GFN1-xTB (tight binding) gives karrooite (Ti2MgO5) [Cmcm] (+3% biaxial (001) strain at constant perpendicular cell length) a ΔE vs. the undeformed cell of 16.30 meV/atom and a mean in-plane stress σ∥ (positive = tensile) of 8.114 GPa.

r²SCAN gives a sheet of GeSSe (-1.2% uniaxial strain in its plane, at right angles to a shortest lattice vector) a ΔE vs. the undeformed cell of 1.655 meV/atom and a 2D uniaxial stress σ (positive in tension) of -1.057 N/m.

LAK predicts that trigonal Ge7Si5 [P3m1] (biaxially strained by +3% in the (10-10) plane) has a ΔE vs. the undeformed cell of 22.73 meV/atom and a mean in-plane stress σ∥ (positive = tensile) of 5.128 GPa.

PET-MAD-S 1.6+D3(BJ) (machine-learned potential) predicts that t-Te (biaxially strained by -1.5% in the (10-10) plane) has a ΔE vs. the undeformed cell of 0.772 meV/atom and a mean in-plane stress σ∥ (positive = tensile) of -0.208 GPa.

PBE+D3(BJ) predicts that monoclinic NbSe2Br2 [C2/m] (biaxially strained by +3.6% in the (001) plane) has a ΔE vs. the undeformed cell of 19.88 meV/atom and a mean in-plane stress σ∥ (positive = tensile) of 3.306 GPa.

r²SCAN predicts that anti-Ruddlesden-Popper Ba4Sb2O [I4/mmm] (under uniaxial strain of +3% in the [110] direction) has a ΔE vs. the undeformed cell of 5.684 meV/atom and an axial stress under uniaxial loading (tensile positive) of 1.700 GPa.

PBE+D3(BJ) predicts that monoclinic AlB2N2P [Cm] (+1% biaxial (001) strain at constant perpendicular cell length) has a ΔE vs. the undeformed cell of 1.653 meV/atom and a mean in-plane stress σ∥ (positive = tensile) of 2.451 GPa.

r²SCAN gives trigonal AlIn5P4As2 [P3m1] (-3% biaxial (0001) strain at constant perpendicular cell length) a ΔE vs. the undeformed cell of 25.34 meV/atom and a mean in-plane stress σ∥ (positive = tensile) of -5.606 GPa.

PET-OMAD-S (machine-learned potential) predicts that a 2D slab of Mo2WS6 (+1.2% equibiaxial in-plane strain) has a ΔE vs. the undeformed cell of 4.275 meV/atom and an average in-plane stress (tensile positive) of 1.964 N/m.

GGA-PBEsol predicts that Na2TiMoO6 [R3] (+1.5% biaxial strain in the (0001) plane) has a ΔE vs. the undeformed cell of 3.640 meV/atom and a mean in-plane stress σ∥ (positive = tensile) of 3.604 GPa.

PET-OMat-S (machine-learned potential) gives tetragonal WMgSr2O6 (under uniaxial strain of +1.6% in the [001] direction) a ΔE vs. the undeformed cell of 1.628 meV/atom and an axial stress under uniaxial loading (tensile positive) of 2.502 GPa.

r²SCAN predicts that Y2ScAlO6 [P-6m2] (+0.5% biaxial strain in the (0001) plane) has a ΔE vs. the undeformed cell of 0.524 meV/atom and a mean in-plane stress σ∥ (positive = tensile) of 1.306 GPa.

PET-MAD-S 1.6 (machine-learned potential) predicts that monoclinic TiWTa4C6 [C2/m] (biaxially strained by +1.2% in the (100) plane) has a ΔE vs. the undeformed cell of 3.898 meV/atom and a mean in-plane stress σ∥ (positive = tensile) of 4.810 GPa.

MACE-MPA-0 (machine-learned potential) predicts that orthorhombic ordered TlGaSe0.5Te1.5 [Fmm2] (under uniaxial strain of -1.5% in the [100] direction) has a ΔE vs. the undeformed cell of 1.362 meV/atom and an axial stress under uniaxial loading (tensile positive) of -0.901 GPa.

PET-OMat-S (machine-learned potential) predicts that cubic Pd4DyLi [F-43m] (biaxially strained by -2.25% in the (001) plane) has a ΔE vs. the undeformed cell of 7.189 meV/atom and a mean in-plane stress σ∥ (positive = tensile) of -3.058 GPa.

PET-OMat-S (machine-learned potential) predicts that monoclinic Ga5InN6 [Cm] (+2% biaxial (001) strain at constant perpendicular cell length) has a ΔE vs. the undeformed cell of 10.82 meV/atom and a mean in-plane stress σ∥ (positive = tensile) of 6.741 GPa.

PET-MAD-S 1.6+D3(BJ) (machine-learned potential) gives orthorhombic SnO [Pmn2_1] ([001]–[100] shear strain: +5.4%) a ΔE vs. the undeformed cell of 4.634 meV/atom and a shear component of the stress tensor of 1.454 GPa.

SevenNet-l3i5 (machine-learned potential) gives CaIrO3 [Cmcm] (+1.6% biaxial strain in the (001) plane) a ΔE vs. the undeformed cell of 5.543 meV/atom and a mean in-plane stress σ∥ (positive = tensile) of 4.656 GPa.

MACE-MPA-0+D3(BJ) (machine-learned potential) predicts that orthorhombic PbCsBr3 (under uniaxial strain of +2% in the [100] direction) has a ΔE vs. the undeformed cell of 0.528 meV/atom and an axial stress under uniaxial loading (tensile positive) of 0.219 GPa.

SevenNet-0 (machine-learned potential) gives tetragonal Al2FeLa3O9 [P4/mmm] (biaxially strained by +1% in the (110) plane) a ΔE vs. the undeformed cell of 2.426 meV/atom and a mean in-plane stress σ∥ (positive = tensile) of 3.357 GPa.

GFN1-xTB (tight binding) predicts that InGa3N3Sb [P3m1] (-2% biaxial strain in the (0001) plane) has a ΔE vs. the undeformed cell of 8.455 meV/atom and a mean in-plane stress σ∥ (positive = tensile) of -4.644 GPa.

PBE+D3(BJ) predicts that orthorhombic ordered WSe1.5Te0.5 [Imm2] (biaxially strained by -1.5% in the (010) plane) has a ΔE vs. the undeformed cell of 6.459 meV/atom and a mean in-plane stress σ∥ (positive = tensile) of -3.308 GPa.

GGA-PBE predicts that monoclinic SnSi2O6 [C2] (under uniaxial strain of -1% in the [100] direction) has a ΔE vs. the undeformed cell of 0.283 meV/atom and an axial stress under uniaxial loading (tensile positive) of -0.429 GPa.

EAM (force field) gives orthorhombic NiPtCoFe [Pmmm] (biaxially strained by +2.4% in the (010) plane) a ΔE vs. the undeformed cell of 3.730 meV/atom and a mean in-plane stress σ∥ (positive = tensile) of 1.758 GPa.